Computed values

PBE gives PdCl2 (C2/c, no. 15) (remark: doubtful: it includes the strain energy of another functional's geometry) a heat of formation of -0.47 eV per atom. When PdCl2 (phase not stated) is measured, the formation enthalpy is -45.4 kcal/mol (298 K).
PBE gives ordered Hf0.5Ti0.5VCN (P4/mmm, no. 123) (superlattice, 1/1 stacking) (remark: doubtful: it includes the strain energy of another functional's geometry) a heat of formation of -0.88 eV per atom.
PBE+D3(BJ) gives a sheet of WS2 a heat of formation of -0.85 eV per atom.
PET-OMat-S (machine-learned potential) gives MnCrNi2As2 (Pmm2, no. 25) (superlattice, 1/1 stacking) a heat of formation of -0.14 eV per atom.
PBE predicts that PdFeCoNi (Pmmm, no. 47) has a heat of formation of -0.03 eV per atom.
PBE predicts that VWFe4Al2 (P4/mmm) (1 + 1 superlattice) (remark: doubtful: it includes the strain energy of another functional's geometry) has a heat of formation of -0.29 eV per atom.
PBEsol gives Pr2TaSbTe2 (P-4m2, no. 115) (superlattice, 1/1 stacking) a heat of formation of -0.64 eV per atom.
PBE+D3(BJ) gives a sheet of PtSe2 a heat of formation of -0.22 eV per atom.